Computed values

MnAgZn (P4/nmm) / optPBE-vdW (remark: doubtful: it includes the strain energy of another functional's geometry) / formation energy 0.03 eV/atom
Sc4Cu2ZnAl (R-3m) / TASK / density of states within about 0.2 eV of the Fermi level 0.579 states/eV per atom
In3Al4P6As (Cm), neutral indium-site vacancy (V_In) (site 3 of 3), vs. pure elements, 42 atoms/cell / DFT (LDA) (remark: doubtful: it includes the strain energy of another functional's geometry) / formation energy 4.53 eV
RhPt3In (Cmcm) / DFT (PBEsol) / bulk modulus 237 GPa
Cd2HgZnTe4 (P1) / DFT (r2SCAN) / volume 33.5 Å³/atom
Pt8Pd, (110) thin film, thickness ≈ 12 Å, indexed as {100} in the underlying cubic cell / hybrid DFT (HSE06) / density of states within about 0.2 eV of the Fermi level 1.212 states/eV per atom
TiCu2Ge (P4/mmm) / SevenNet-l3i5 (machine-learned potential) / elastic constant C44 53.38 GPa / Poisson's ratio (Hill average) 0.347
Mo5S7SeTe2 (Cm) / rVV10 / formation energy -0.76 eV/atom
VRuMo2O10 (P4), neutral molybdenum-site vacancy (v_Mo), vs. pure elements, 28 atoms/cell / r²SCAN+rVV10 / formation energy 8.69 eV
TiRu5Al4 (P4/mmm) / hybrid DFT (HSE06) / density of states within about 0.4 eV of the Fermi level 0.519 states/eV per atom
Hf2ZrSnO8 (P-42m) / QSGW / calculated band gap 6.60 eV
Ni2Al9 (P21/c), neutral aluminum-site vacancy (V_Al) (site 5 of 5), 44-atom cell, Al-rich growth conditions / r²SCAN+rVV10 / formation energy 1.15 eV
potassium hexafluoroarsenate(11-20) surface (R-3m), 11.2-Å-thick slab / PET-MAD-S 1.6 (machine-learned potential) / surface energy 0.12 J/m2
KNaSr₂Cl₆ (#146), Rb-on-K substitution, 1/4 substitution / DFT (r2SCAN) / lattice constant a 7.452 Å / lattice constant c 19.61 Å / mean distance from the doped site to its 6 nearest neighbours 3.250 Å / change in volume per atom 0.881 %
HfTiGe(001) surface (I4/mmm), 14.7-Å-thick slab / hybrid DFT (HSE06) / calculated band gap 0.00 eV
Hf3Cu2Zn3 (P-62m), substitutional silver on the copper site (Ag_Cu), site fraction 1/6 / r²SCAN+rVV10 / density of states within about 0.4 eV of the Fermi level 0.679 states/eV per atom
In3GaNAs3 (Cm) / PET-OMat-S (machine-learned potential) / formation energy -0.09 eV/atom
LiMnPO5 (P-1), neutral O vacancy (site 4 of 5), 32-atom cell / DD-RSH-CAM / calculated widest gap near the Fermi level 3.866 eV / calculated gap between filled and empty levels 3.866 eV / net spin moment of the cell 0.000 μB / largest spin moment on one atom 3.470 μB
RbCuO2 (C2/c), substitutional barium on the rubidium site (Ba_Rb), site fraction 1/8 / r²SCAN+D3(BJ)-ATM / substitution energy -2.62 eV
Zr2InSn (P4/mmm), Pb substituting for In, 1 in 8 / DFT (r2SCAN) / substitution energy 0.57 eV
InGa2As3 (C2), (100) surface, 6.1 Å film / DFT (PBEsol) / ionization potential 4.90 eV
In2Au2Sn3 (I4mm), Ag substituting for In (12-fold site), 1 in 10 / optB88-vdW (remark: doubtful: it includes the strain energy of another functional's geometry) / substitution energy 0.40 eV
Ru3OsP2O10 (C2/m) / MACE-MPA-0 (machine-learned potential) / volume 11.6 Å³/atom
Ba2Mg2Ga(010) surface (C2/c), 11.1-Å-thick slab / DFT (r2SCAN) / density of states within about 0.2 eV of the Fermi level 0.745 states/eV per atom